DFT results

According to PBEsol, tetragonal InGa₂AlAs₄ in P4̄m2, no. 115 (-1.2% uniaxial strain along [100]) has a mean electron mass of 0.03 m_e.
At the PET-OMat-S (machine-learned potential) level, tetragonal Ni₂FeMo in P4/mmm, no. 123 shows a volume of 12.2 Å³/atom.
According to PBE, tetragonal Rb₃K₃Au₂O₂ in P4̄m2, no. 115 has a volume of 32.8 Å³/atom.
At the r²SCAN+rVV10 level, a sheet of BiSb3Se4Te2 shows an electron affinity of 4.77 eV.